We ran GGA-PBEsol on the band of the Si-H stretch of SiH bonded to three Si (4 modes per cell) at the reacting site after the step SnCl4(g) → SnCl3* + Cl* (at two bonded surface atoms (bare Si and bare Si)) on Si(110) slab with H atoms on the remaining surface sites (1.3 nm² cell) (remark: the product may have lower forms) and found that its mean internuclear distance r of the bonds taking part in the stretch is 1.504 Å.
We ran HISS on a vacancy of Ge in α-quartz GeO2 (space group P3121) (net spin 0 μB at charge -2 and 1 μB at charge -3, in a metastable form at charge -2) (remark: a lower electronic state was found; one charge is never the lowest (negative U); an unsure charge correction; from an extrapolated curve; such values missed their lab check) and found that its lattice relaxation energy in charge state -3, starting from the relaxed structure of charge state -2 is 1.11 eV.
We ran ωB97X-D3(BJ) on the reactant complex of the gas-phase ligand exchange WH3Br2 + BH3 → WH4Br + BH2Br (doublet) and found that its r_B–Br (bond formed during the reaction) is 3.77 Å and its B-Br Mayer bond order (bond formed by the reaction) is 0.00.
We ran r2SCAN ΔSCF on r2SCAN+rVV10 geometries on a surface Sn atom (bonded to 5 O, and to O of the adsorbate; 1.5 Å below the adsorbate-free surface's top heavy atom; one of 2 alike) beside reacted acetic acid (split into C2H3O2 (on Sn) and H (on O)) on clean rutile SnO2(110) (coverage 0.78 per nm²) (remark: its lab check passed, but had no case like this; other products may be lower) and found that its binding energy offset of the tin 3d5/2 photoemission peak from the substrate's own peak is 0.31 eV, its initial-state Sn 3d5/2 chemical shift referenced to the substrate signal is 0.16 eV and its final-state component of the Sn 3d5/2 CLS (referenced to the substrate line) is 0.15 eV.
We ran GGA-PBEsol on the band of the C-C stretch of CH bonded to two C and Hf (the lower in wavenumber of 2 such; one mode per cell) at the reacting site before the step O-H* + O-Hf(C5H5)(NMe2)2* → (O)2Hf(C5H5)(NMe2)* + HNMe2 (earlier: HfCp(NMe2)3 binds at O-H and loses NMe2 as HNMe2) on amorphous SiO2 with 4.1 OH per nm² (1.5 nm² cell) (remark: one small patch, and a learned potential made the glass) and found that its mean internuclear distance r of the bonds taking part in the stretch is 1.419 Å.
When the reaction of H2SO4 with In(OH)2(H2O)–AsH2 (model compound for InAs) that cleaves the In–As linkage in aqueous solution (3 further explicit waters, etchant at 1 mol/L, its parts already together, a path on which the metal first binds the new group) is calculated with LC-ωPBE-D3(BJ)/SMD//B3LYP-D4 (remark: this method missed its lab check; includes the metal's uptake of water; the metal may hold too few waters), the relative Gibbs energy of TS3 (In-As scission, 25 °C, separated reactants = 0) is -31.2 kJ/mol and the relative Gibbs energy of the post-reaction complex (25 °C, separated reactants as zero) is -65.2 kJ/mol.
When the protonolysis reaction TiI4(g) + CH3CH2OH(g) → Ti(CH3CH2O)I3(g) + HI(g) is calculated with PBE0-D3(BJ)//ωB97X-D3(BJ) (remark: the same calculation in ωB97M-V missed its lab check on transition metals' reaction enthalpies), the ΔrH(298 K) is -27.1 kJ/mol.
When the reaction SiBr3N(CH3)2* → SiBr2N(CH3)2* + Br* on Si-terminated ZrSi2(021) (axes c < a < b) is calculated with rev-vdW-DF2 (remark: this method missed its lab check), the energy barrier for the surface reaction from the adsorbed initial state is 0.20 eV and the saddle-point energy with respect to the gaseous reactant is -0.57 eV.
We ran HSE06 on a substitutional Bi impurity at the Ge site in orthorhombic germanium selenide (with the pure elements as reservoirs) (remark: not checked against measurements) and found that its E_form (EF at midgap) is 0.25 eV, its stable charge state q at midgap EF is 1 e, its defect formation energy at the valence band maximum (q = +1) is -0.43 eV and its defect formation energy at the valence band maximum (q = -1) is 1.94 eV.
When interstitial Al in wurtzite aluminum nitride (space group P63mc) (net spin 1 μB at charge 0 and 0 μB at charge -1, in a metastable form at charge 0) is calculated with r²SCAN (remark: such energies were too low in their lab check), the vertical absorption energy for exciting an electron from the defect at charge -1 to the conduction band is 1.43 eV and the vertical emission energy for radiative capture of a hole by the defect in charge state -1 is 3.47 eV.
When a free-standing (011) film of 8 cation layers cut from polar orthorhombic (Pca21) Hf0.5Zr0.5O2 (polar axis c, Hf and Zr in alternate planes, with 1 × (O²⁻ added on the positive face and O²⁻ taken off on the negative face) per 37 Å² cell) is calculated with r2SCAN on r2SCAN+rVV10 geometries (remark: not checked against measurements; includes the effect of the field from its faces' net charge; the bare film is only metastable; it may have no barrier to the lower form; only metastable), the ΔE per added surface charge pair vs. the bare slab (ΔE < 0 is favorable) is 0.063 eV.
When Re adatom on a free-standing 1T-SnS2 monolayer containing a single top-layer S vacancy is calculated with rev-vdW-DF2 on r2SCAN+rVV10 geometries (remark: the same calculation in r2SCAN+rVV10 missed its lab check; a lower state that displaces an atom of the sheet isn't counted), the E_bind at the most favourable binding site, free-atom reference, positive when bound is 6.15 eV and the most favorable site energy, adatom on the perfect sheet as reference is -0.62 eV.